Crystal  Symmetry  System  Theory  Remark  Result
L12 PdCu₃  No. 221  gold at the copper position, Au doping level: 8.33%  DFT-HSE06  -  density of states N(E) averaged over approximately EF ± 0.4 eV 0.237 states/eV per atom
ditungsten nitride  No. 194  sulfur at the nitrogen position, substitution level 1/8  TM  doubtful: it includes the strain energy of another functional's geometry  ΔE_sub 1.62 eV